DFT results

r²SCAN gives Fe3Ga3O6(BO3)2 in P21/m an energy of formation of -2.0 eV/atom.
r2SCAN+rVV10 gives rhombohedral Ta4As2Te3 in R3m an energy of formation of -0.4 eV/atom.